Computed values

We ran DFT (r2SCAN) on Pt substituting for Nb in Sr2AlNbO6 [Fm-3m] (1 in 4) and found that its net spin magnetization integrated over the cell is 0.999 μ_B and its maximum spin magnetic moment on a single atom is 0.355 μ_B.

We ran hybrid DFT (HSE06) on a neutral Cu-on-Se antisite in KCuSe [P63/mmc] (24-atom cell) (remark: doubtful) and found that its net spin magnetization integrated over the cell is 0.500 μ_B and its maximum spin magnetic moment on a single atom is 0.042 μ_B.

We ran PBEsol+SOC on Al replacing Cd (AlCd) in MgCdI<sub>4</sub> [R-3m] (1 in 4) (remark: doubtful: the moment doesn't fit the electron count, so bands are partly filled on this k-mesh) and found that its net spin magnetization integrated over the cell is 0.777 μ_B, its maximum spin magnetic moment on a single atom is 0.171 μ_B and its largest orbital moment magnitude on any atom is 0.004 μ_B.

We ran DFT (r2SCAN) on N substituting for O (site 5 of 6) in Sr4Hf3TiO12 [P-1] (1 in 24) and found that its net spin magnetization integrated over the cell is 1 μ_B and its maximum spin magnetic moment on a single atom is 0.537 μ_B.